DFT results

Within DFT (PBEsol), the (001) surface plane of CuZr8 [I4/mmm] (8.4 Å thin film) is found to have a vacuum work function of 3.67 eV.
Within hybrid DFT (HSE06), MnFe2CoNi6 [P21/m] is found to have an electronic density of states near the Fermi level (within about 0.4 eV) of 0.221 states/eV per atom, a spin polarization near the Fermi level of -11.93 % and a maximum local spin moment of 3.912 μ_B.
The (10-10) surface plane of NiRu5 [R32] (8.0 Å thin film) was studied in hybrid DFT (HSE06), where its electronic density of states near the Fermi level (within about 0.2 eV) equals 0.899 states/eV per atom.
Within SCAN+rVV10, the (100) surface plane of ScAsS [P4/nmm] (10.9 Å thin film) is found to have an IP of 5.12 eV.
Within r²SCAN+rVV10, a (11-20) film of TaTiSi2 (about 7 Å thick ({110} on the underlying cubic axes)) is found to have a vacuum work function of 4.67 eV.
A neutral Na vacancy (site 2 of 3) in Na5NpO6 [C2/m] (36-atom cell) was studied in HSE03, where its total spin moment ms of the cell equals 1 μ_B and its maximum local spin moment equals 0.130 μ_B.
Within r²SCAN+rVV10, a neutral Mn vacancy in TiMnO4 [P21/c] (36-atom cell) is found to have a total spin moment ms of the cell of 0.998 μ_B and a maximum local spin moment of 2.501 μ_B.
Chlorine incorporated on the oxygen sublattice (next to 2 Ca and 3 Ti) in Ti2CaO4 [Cmcm] (1 out of 24) was studied in r²SCAN+rVV10, where its substitution energy E_sub equals 4.83 eV.